We ran r²SCAN on HSE06 geometries on interstitial Mo in wurtzite GaN (P63mc) (charge +2, spin 1, about Cs symmetry, nucleus: N with 4 Ga at 1.99 to 2.06 Å and 1 Mo at 2.25 Å, 2.25 Å from the atom with the most spin, mean of 2 alike) and found that its quadrupolar coupling constant C_Q for nitrogen-14 is -0.57 MHz and its N↑ − N↓ in the atom's Voronoi cell is 0.062 electrons.